| crystal | system | method | remark | nuclear quadrupole coupling constant C_Q of ¹⁷O [MHz] |
|---|---|---|---|---|
| amorphous InGaZnO4 (a-InGaZnO4) | O atom (bonded to 1 In and 3 Zn; 2.50 Å from the defect) at an O vacancy holding two H (charge 0; as two H on metals; the missing O was bonded to 2 Ga and 1 Zn; nearest metals Ga at 1.9 Å, Zn at 2.1 Å, Ga at 2.5 Å, Ga at 3.1 Å and Zn at 3.4 Å) | HSE06 on r2SCAN geometries | such values missed their lab check; a learned potential made the glass | -2.63 |